crystal, space group, functional, result
Y2NiGa8, P4/mmm, r²SCAN, states at the Fermi level per eV per atom of its element (Y 4d) 0.38; states at the Fermi level per eV per atom of its element (Ni 3d) 0.37; states at the Fermi level per eV per atom of its element (Ga 4s) 0.069; states at the Fermi level per eV per atom of its element (Ga 4p) 0.21
TlAg2CaCl8, P2/m, r²SCAN+rVV10, hole mass (along b) 1.1 m_e; hole mass (at 8° from the normal to the ab plane) 15 m_e; hole mass (at 8° from a) 28 m_e